| compound | symmetry | theory | remark | average distance from the Os site to its 6 nearest neighbors [Å] |
|---|---|---|---|---|
| Sr₂OsZnO₆ | C2/m, No. 12 | r²SCAN | - | 1.930 |
| LaOsSbO6 | P312 | GGA-PBEsol | doubtful | 1.992 |
| OsTeSe | P2/m, No. 10 | r²SCAN | - | 2.566 |